[ωB97M-V without VV10//ωB97X-D3(BJ)] gaseous OsF2, name: osmium difluoride (remark: not checked against measurements): α_iso (static, electronic) = 5.32 Å³
[ωB97M-V without VV10//ωB97X-D3(BJ)] gaseous SiHBr2, name: dibromosilyl radical (remark: not checked against measurements): α_iso (static, electronic) = 10.9 Å³
[ωB97M-V without VV10//ωB97X-D3(BJ)] gaseous AlMe2(StBu), name: (tert-butanethiolato)dimethylaluminium (remark: not checked against measurements): α_iso (static, electronic) = 18.7 Å³
[ωB97M-V without VV10//ωB97X-D3(BJ)] gaseous CFCl2I, name: dichlorofluoroiodomethane (remark: not checked against measurements): α_iso (static, electronic) = 11.4 Å³
[ωB97M-V without VV10//ωB97X-D3(BJ)] gaseous VOF2, name: difluorooxovanadium (remark: not checked against measurements): α_iso (static, electronic) = 4.86 Å³
[ωB97M-V without VV10//ωB97X-D3(BJ)] gaseous AlH(OMe)2, name: hydridodimethoxoaluminium (remark: not checked against measurements): α_iso (static, electronic) = 8.78 Å³
[ωB97M-V without VV10//ωB97X-D3(BJ)] gaseous HfFCl3, name: trichlorofluorohafnium (remark: not checked against measurements): α_iso (static, electronic) = 11.7 Å³
[ωB97M-V without VV10//ωB97X-D3(BJ)] gaseous AlH(OSiMe3), name: hydrido(trimethylsiloxo)aluminium (remark: not checked against measurements): α_iso (static, electronic) = 15.4 Å³
[ωB97M-V without VV10//ωB97X-D3(BJ)] gaseous Ni(MeCp)F, name: fluoro(methylcyclopentadienyl)nickel (remark: not checked against measurements): α_iso (static, electronic) = 12.9 Å³
[ωB97M-V without VV10//ωB97X-D3(BJ)] gaseous Si(allyl)F3, name: (allyl)trifluorosilane (remark: not checked against measurements): α_iso (static, electronic) = 8.85 Å³
[ωB97M-V without VV10//ωB97X-D3(BJ)] gaseous MoFCl4, name: tetrachlorofluoromolybdenum (remark: not checked against measurements): α_iso (static, electronic) = 16.1 Å³
[ωB97M-V without VV10//ωB97X-D3(BJ)] gaseous WO2(NMe2)2, name: bis(dimethylamido)dioxotungsten (remark: not checked against measurements): α_iso (static, electronic) = 17.3 Å³
[ωB97M-V without VV10//ωB97X-D3(BJ)] gaseous ZrCl4(OMe2), name: tetrachloro(dimethyl ether)zirconium (remark: not checked against measurements): α_iso (static, electronic) = 19.0 Å³
[ωB97M-V without VV10//ωB97X-D3(BJ)] gaseous B(NMe2), name: (dimethylamido)boron (remark: not checked against measurements): α_iso (static, electronic) = 8.22 Å³
[ωB97M-V without VV10//ωB97X-D3(BJ)] gaseous NbCl5(OH2), name: aquapentachloroniobium (remark: not checked against measurements): α_iso (static, electronic) = 19.3 Å³
[ωB97M-V without VV10//ωB97X-D3(BJ)] gaseous AsH2(NHMe), name: (methylamino)arsine (remark: not checked against measurements): α_iso (static, electronic) = 8.28 Å³
[ωB97M-V without VV10//ωB97X-D3(BJ)] gaseous Ru(CO)2(PMe3), name: dicarbonyl(trimethylphosphine)ruthenium (remark: not checked against measurements): α_iso (static, electronic) = 21.1 Å³
[ωB97M-V without VV10//ωB97X-D3(BJ)] gaseous GeF(NH2)2, name: diamidofluorogermanium (remark: not checked against measurements): α_iso (static, electronic) = 7.81 Å³
[ωB97M-V without VV10//ωB97X-D3(BJ)] gaseous Ag(NH3), name: amminesilver (remark: not checked against measurements): α_iso (static, electronic) = 13.8 Å³
[ωB97M-V without VV10//ωB97X-D3(BJ)] gaseous HfMeCl, name: chloro(methyl)hafnium (remark: not checked against measurements): α_iso (static, electronic) = 14.2 Å³
[ωB97M-V without VV10//ωB97X-D3(BJ)] gaseous PMe2(OSiMe3), name: dimethyl(trimethylsiloxy)phosphine (remark: not checked against measurements): α_iso (static, electronic) = 17.6 Å³
[ωB97M-V without VV10//ωB97X-D3(BJ)] gaseous SiCl3(dmp), name: trichloro(3-dimethylaminopropyl)silane (remark: not checked against measurements): α_iso (static, electronic) = 20.0 Å³
[ωB97M-V without VV10//ωB97X-D3(BJ)] gaseous Ru(OH), name: hydroxoruthenium (remark: not checked against measurements): α_iso (static, electronic) = 6.91 Å³
[ωB97M-V without VV10//ωB97X-D3(BJ)] gaseous GaH(OH), name: hydrido(hydroxo)gallium (remark: not checked against measurements): α_iso (static, electronic) = 6.07 Å³